Calculated properties

Formula & Symmetry & Case & Theory & Longest distance from As to its first shell of neighbours [Å] & Change in volume [%] \\
\hline
orthorhombic Al3AsSb2 & Imm2 & under 4.5 GPa pressure & r2SCAN & 2.457 & -6.182 \\